r2SCAN with HSE06 band edges predicts that K<sub>i</sub> in FeSi-type RuSi (space group P2<sub>1</sub>3, #198) (remark: the carriers may be the host's own; a lower state may be missing; the guest may have taken a host atom's site; a further charge may be stable; this method missed its lab check) has a highest stable charge of 1 e and a lowest stable charge of 0.00 e.
DD-RSH-CAM gives P<sub>Se</sub> in ordered GeSe<sub>0.75</sub>S<sub>0.25</sub> (space group P-1, #2) (alloy with ordered site occupancy, 2i crystallographic site with 3 adjacent germanium atoms, 2.56 Å away on average) (remark: a charge may not be stable; a further charge may be stable; this method missed its lab check) a highest stable charge of 1 e and a lowest stable charge of -1 e.
DD-RSH-CAM gives Ar<sub>i</sub> in zeta-Nb<sub>2</sub>O<sub>5</sub> (remark: a lower state may be missing; the carriers may be the host's own; a further charge may be stable; this method missed its lab check) a highest stable charge of 4 e and a lowest stable charge of 0.00 e.
DD-RSH-CAM gives Sb<sub>Al</sub> in ordered In<sub>0.25</sub>Al<sub>0.75</sub>P (space group P-43m, #215) (alloy with ordered site occupancies) a highest stable charge of 2 e and a lowest stable charge of -1 e.
DD-RSH-CAM predicts that Ti on Ce's site in ceria (CeO2) (space group Fm-3m) (remark: a further charge may be stable; this method missed its lab check) has a highest stable charge of 3 e.
r2SCAN+rVV10 with HSE06 band edges gives Pt<sub>i</sub> in ordered GeSe<sub>0.25</sub>S<sub>0.75</sub> (space group P-1, #2) (alloy with ordered site occupancies) (remark: a lower state may be missing; a further charge may be stable; a charge may not be stable) a highest stable charge of 2 e and a lowest stable charge of 0.00 e.
DD-RSH-CAM gives N<sub>i</sub> in rhombohedral BaTiO<sub>3</sub> (remark: a lower state may be missing; this method missed its lab check) a highest stable charge of 5 e and a lowest stable charge of -1 e.
HSE06 predicts that Bi<sub>Se</sub> in GeAsSe (space group Pnna, #52) (remark: not checked against measurements) has a highest stable charge of 1 e and a lowest stable charge of -1 e.
r2SCAN with HSE06 band edges gives K<sub>Ga</sub> in ordered Ga<sub>0.75</sub>Al<sub>0.25</sub>P (space group P-43m, #215) (alloy with ordered site occupancies) (remark: a further charge may be stable) a highest stable charge of 1 e and a lowest stable charge of -2 e.
HSE06 gives As<sub>i</sub> in Bi<sub>3</sub>SbTe<sub>6</sub> (space group R-3m, #166) (alloy with ordered site occupancies) (remark: a lower state may be missing; a further charge may be stable; this method missed its lab check) a highest stable charge of 3 e and a lowest stable charge of -1 e.
r2SCAN with HSE06 band edges predicts that Sc on Mg's site in MgZn7Se8 (space group F-43m) (an ordered alloy) (remark: a further charge may be stable; this method missed its lab check) has a highest stable charge of 1 e and a lowest stable charge of 0.00 e.
DD-RSH-CAM predicts that W<sub>Zn</sub> in ordered Mg<sub>0.25</sub>Zn<sub>0.75</sub>Se (space group P-43m, #215) (alloy with ordered site occupancies) has a highest stable charge of 2 e and a lowest stable charge of -1 e.
DD-RSH-CAM predicts that O on Te's site in zinc-blende CdTe (space group F-43m) (remark: a charge may not be stable) has a highest stable charge of 0.00 e and a lowest stable charge of -1 e.
r2SCAN+rVV10 with HSE06 band edges predicts that Ce on Sn's site in alpha-SnO (space group P4/nmm) (remark: a further charge may be stable; this method missed its lab check) has a highest stable charge of 1 e and a lowest stable charge of 0.00 e.
r2SCAN with HSE06 band edges gives F<sub>i</sub> in ordered AlSb<sub>0.125</sub>As<sub>0.875</sub> (space group F-43m, #216) (alloy with ordered site occupancies) (remark: a lower state may be missing; a further charge may be stable) a highest stable charge of 1 e and a lowest stable charge of -1 e.
DD-RSH-CAM predicts that Nb<sub>Ga</sub> in zinc-blende GaSb has a highest stable charge of 0.00 e and a lowest stable charge of -1 e.
r2SCAN with HSE06 band edges gives Au<sub>Mg</sub> in ordered Mg<sub>0.5</sub>Zn<sub>0.5</sub>O (space group Pmc2<sub>1</sub>, #26) (alloy with ordered site occupancies) (remark: this method missed its lab check) a highest stable charge of 2 e and a lowest stable charge of -1 e.
r2SCAN with HSE06 band edges predicts that Na on Zn's site in zinc-blende ZnS (space group F-43m) (remark: a further charge may be stable; this method missed its lab check) has a highest stable charge of 0.00 e and a lowest stable charge of -1 e.
r2SCAN with HSE06 band edges predicts that Ru<sub>In</sub> in ordered In<sub>0.5</sub>Al<sub>0.5</sub>P (space group P-4m2, #115) has a highest stable charge of 1 e.
DD-RSH-CAM gives substitutional vanadium on the Ga site in ordered Ga<sub>0.125</sub>Al<sub>0.875</sub>N (space group Cm, #8) (alloy with ordered site occupancies) (remark: this method missed its lab check) a highest stable charge of 2 e and a lowest stable charge of -1 e.
HSE06 gives Rh<sub>B</sub> in BN (space group F-43m, #216) a highest stable charge of 2 e and a lowest stable charge of -2 e.
HSE06 predicts that Ru<sub>i</sub> in ordered AlSb<sub>0.5</sub>As<sub>0.5</sub> (space group P-4m2, #115) (alloy with ordered site occupancies) (remark: a lower state may be missing; a charge may not be stable; this method missed its lab check) has a highest stable charge of 2 e.
r2SCAN with HSE06 band edges predicts that S<sub>O</sub> in alpha-Al<sub>2</sub>O<sub>3</sub> (remark: a further charge may be stable) has a highest stable charge of 5 e.